Simulation summary

## GaN(10-10) surface with one terminal Ga-F bond per top-layer Ga and one terminal N-H bond per top-layer N, etch step *GaF + HCl(g) → *GaF-Cl + H (on 1 N) (HCl splitting its H-Cl bond), cell area 0.99 nm²
HSE06-D3(BJ)//r2SCAN+rVV10 results
remark: not checked against measurements; other bonds change too
energy of the same dissociation (from the separated reactants to its lowest product found, which may be bonded otherwise than in the equation): 0.20 eV